Simulation summary

| Crystal | Space group | Case | Functional | Remark | Result |
|---|---|---|---|---|---|
| Y6WO12 | R-3 | interstitial W, in the growth that favours it most | r2SCAN with HSE06 band edges | further charges may be stable | E_form (E_F at midgap) 0.24 eV |
| IrVNb2 | Ama2 | - | r2SCAN meta-GGA | - | iridium electric field gradient (V_zz) -2.25 ×10²¹ V/m²; η of the EFG at Ir 0.56 |